First-principles data

* O vacancy (V_O) in an MIM stack of monoclinic HfO₂(010) with TiN(001) electrodes, 3.7 more O atoms/nm², at interface 1, 2.0 Å away from the last atomic plane of the electrode, bonded to 2×Hf and 1×Ti, 9.4×10¹³ cm⁻²: LAK (remark: one site in one model; only metastable here; includes a wider rearrangement of the stack; only its sign was checked against measurements) shift of the electron barrier (positive if the effective work function rises) -0.34 eV